First-principles data

| Formula | Symmetry | System | Functional | Remark | Result |
|---|---|---|---|---|---|
| Zr3Nb2MoN6 | P3m1 | Ta substituting for Nb (site 2 of 2), 1 in 8 | DFT-HSE06 | - | density of states N(E) averaged over approximately E<sub>F</sub> ± 0.4 eV 0.312 states/eV per atom |
| Li2Ta5NbO16 | Pc | - | DFT-r2SCAN | doubtful | m<sub>e</sub>* 2.04 mₑ |
| tetragonal La-438 | I4/mmm, no. 139 | substitutional Li impurity at the Ni site (site 1 of 2), 1 in 6 | DFT-HSE06 | - | density of states N(E) averaged over approximately E<sub>F</sub> ± 0.4 eV 0.031 states/eV per atom; spin polarisation of the electronic states near the Fermi level 99.51 %; M<sub>tot</sub> per cell 3 μ_B; maximum local spin moment 0.866 μ_B |
| HfTiSi | P4/nmm | - | rev-vdW-DF2 | - | density of states N(E) averaged over approximately E<sub>F</sub> ± 0.2 eV 0.826 states/eV per atom |
| tetragonal CaYPd<sub>6</sub> | P4/mmm, no. 123 | neutral Y-on-Pd antisite (next to 4 Ca and 8 Pd), 32-atom cell, from the pure elements | DFT-r2SCAN | - | ΔE<sub>f</sub> -0.86 eV |
| rhombohedral YNi<sub>2</sub>In | R-3m, no. 166 | (11-20) surface, 8.8 Å film | HLE17 | - | work function φ 4.28 eV |
| orthorhombic Ag<sub>2</sub>Zn<sub>4</sub>AlGaSe<sub>8</sub> | Amm2, no. 38 | - | DFT-r2SCAN | - | m<sub>e</sub>* 0.13 mₑ |
| SrNbIr | P4/nmm | Hf substituting for Nb, 1 in 8 | DFT-r2SCAN | - | unit cell dimension a 4.568 Å; c lattice constant 7.355 Å; ⟨d<sub>NN</sub>⟩ (dopant site, 4-fold coordination) 2.640 Å; lattice volume change on a per-atom basis 0.417 % |
| monoclinic MgMnBi<sub>2</sub>S<sub>4</sub>Cl<sub>2</sub> | C2/m, no. 12 | neutral missing S atom (4-fold site), 30-atom cell | DFT-PBEsol | not the ground state | M<sub>tot</sub> per cell 15 μ_B; maximum local spin moment 4.179 μ_B |
| Pd2Ag2Al | I4/mmm | (110) surface, 8.2 Å film | PET-OMAD-S (machine-learned potential) | - | surface energy 1.37 J m-2 |
| MoSeTe | - | substitutional As impurity at the Te site in a sheet, 1 in 12 | DFT-r2SCAN | - | unit cell dimension a 3.418 Å; lattice constant b 5.917 Å; thickness d from the bottommost to the topmost atom 3.769 Å; ⟨d<sub>NN</sub>⟩ (dopant site, 3-fold coordination) 2.562 Å; relative variation of the area per atom -0.729 % |
| orthorhombic PuCo<sub>2</sub>Si<sub>2</sub> | Fmmm, no. 69 | neutral missing Si atom, 30-atom cell | DFT-PBEsol | - | mean outward relaxation of the nearest neighbours around the defect -0.060 Å; largest atomic shift in the host crystal 0.108 Å |
| rhombohedral ordered Rb<sub>2</sub>S<sub>0.5</sub>Se<sub>0.5</sub> | R-3m, no. 166 | (11-20) surface, 11.0 Å film | DFT-PBEsol | - | ionization potential (IP) 3.33 eV |
| SrPtAs | - | (11-20) thin film, about 11 Å thick (on the ordered crystal's own axes), with Ba for the outermost Sr | DFT (LDA) | - | density of states N(E) averaged over approximately E<sub>F</sub> ± 0.2 eV 0.468 states/eV per atom |
| orthorhombic CoPd<sub>2</sub> | Immm, no. 71 | - | PET-OMat-S (machine-learned potential) | - | wavenumber of the lowest-lying optical phonon at the Brillouin zone centre (negative if imaginary) 125.6 cm^-1 |
| monoclinic In<sub>3</sub>Se<sub>4</sub> | C2/m, no. 12 | - | DFT-r2SCAN | - | formation energy -0.62 eV per atom |